First-principles data

an isolated pair of neutral Mn and Y atoms, lowest electronic state found, relative to the separate atoms; scalar-relativistic CCSD(T) (remark: not checked against measurements); interatomic potential at 0.35 Å: 4430.3 eV; interatomic potential at 0.4 Å: 3058.3 eV; interatomic potential at 0.45 Å: 2196.1 eV; interatomic potential at 0.5 Å: 1610.6 eV; interatomic potential at 0.6 Å: 907.3 eV; interatomic potential at 0.8 Å: 301.4 eV
free pair of neutral helium and oxygen atoms, lowest electronic state found, relative to the separate atoms; scalar-relativistic MP2 (remark: not checked against measurements); interatomic potential at 0.6 Å: 17.23 eV; interatomic potential at 0.7 Å: 8.755 eV; interatomic potential at 0.8 Å: 5.065 eV; interatomic potential at 0.9 Å: 3.538 eV; interatomic potential at 1 Å: 2.958 eV; interatomic potential at 1.1 Å: 2.771 eV